Calculated properties

r2SCAN+rVV10 run on α-cristobalite SiO₂(101) slab with single (Q3) silanols at a coverage of 4.9 nm⁻², C atom (in C9H24HfN3; bonded to 3 H and C; one of 3 alike) of the adsorbed product of the step O-H* + Hf(NEtMe)4 → O-Hf(NEtMe)3* + HNEtMe, coverage 0.61 per nm² (remark: the product may have lower forms) finished: r(C-H) = 1.09 angstrom, C–C bond length = 1.52 angstrom, z − z(top heavy atom of the adsorbate-free surface) = 1.7 angstrom